DFT results

Crystal	Space group	Case	Theory	Density of states within about 0.4 eV of the Fermi level [states/eV per atom]
intermetallic MgZr₂Ir₃	P4/mmm	Pt(Ir) defect (next to 6 Ir, 4 Mg and 4 Zr), 1/12 substitution	r2SCAN+rVV10	0.489